Simulation summary

* ZrSiO4 (space group Cmmm), at 3 GPa: HSE06@PBE computed direct gap E_g,dir 3.424 eV
* ScInO3 (space group R32), at 8 GPa: LDA computed direct gap E_g,dir 3.270 eV
* InSc2YN4 (space group I4/mmm, tetragonal): PBE computed direct gap E_g,dir 0.678 eV
* bismuth oxysulfide (space group I4/mmm, tetragonal): PBE computed direct gap E_g,dir 1.510 eV
* GaInS2 (space group P-3m1, trigonal), +1.5% (0001) biaxial strain, out-of-plane dimension fixed: LDA computed direct gap E_g,dir 0.535 eV
* pyrite-type germanium dioxide: AM05+SOC computed direct gap E_g,dir 0.786 eV [observed: GeO2 (rutile, P42/mnm): band gap 4.68 eV]
* Hg4SiS6 (space group Cc, monoclinic): HSE06@PBE computed direct gap E_g,dir 1.282 eV
* SnSi4C5 (space group R3m), +1.5% biaxial strain in the (0001) plane: HSE06 computed direct gap E_g,dir 3.469 eV
* SnZrS4 (space group P2/m, monoclinic), -1% uniaxial strain parallel to [001]: HSE06 computed direct gap E_g,dir 1.355 eV
* GeSi4C5 (space group R3m), on the lattice of SnSi4C5: HSE06 computed direct gap E_g,dir 4.210 eV
* HgGeCl6, 2D form: r²SCAN+rVV10 computed direct gap E_g,dir 2.953 eV
* Sn2Ba3 (space group P43212, tetragonal): mBJ computed direct gap E_g,dir 0.809 eV
* HfGeSiSe6 (space group P2, monoclinic): HSE06@PBE computed direct gap E_g,dir 1.506 eV
* Zr2AgInO6 (space group I-42m, tetragonal): LDA+U computed direct gap E_g,dir 1.103 eV
* CdZnSeTe (space group P3m1): GW (G0W0@PBEsol) computed direct gap E_g,dir 1.252 eV
* Li2K4AsP (space group Amm2, orthorhombic), (001)-plane biaxial strain: +3%: PBE+D4 computed direct gap E_g,dir 0.869 eV